a-SiO2 with a surface OH coverage of 4.1 per nm², (benzene)(1,3-cyclohexadiene)ruthenium adsorbed on a full inhibitor layer of (dimethylamino)trimethylsilane (bound by SiMe3(NMe2) + H* → SiC3H9* + C2H7N; 2.8 per nm²), simulation cell cross-section 1.45 nm²; optB88-vdW//r²SCAN+rVV10 (remark: not checked against measurements; one patch of a glass that a learned potential made; the slab has a lower form); E_ads of the molecule (negative = bound) -0.85 eV
amorphous Si3N4 surface with 4.3 NH2 nm⁻² and 4.3 NH nm⁻², (2,4-dimethylpentadienyl)(ethylcyclopentadienyl)ruthenium adsorbed on a full inhibitor layer of acetylacetone (enol) (bound by Hacac + NH2* → C5H7O2* + NH3; 3.4 per nm²), less one molecule per cell,, simulation cell cross-section 1.16 nm²; HSE06-D3(BJ)//r²SCAN+rVV10 (remark: not checked against measurements; crowded by its periodic images; one patch of a glass that a learned potential made; the slab has a lower form); E_ads of the molecule (negative = bound) -0.89 eV